Simulation summary

BiScO4 in P2/c was studied in r2SCAN+rVV10, where its calculated energy gap equals 1.59 eV.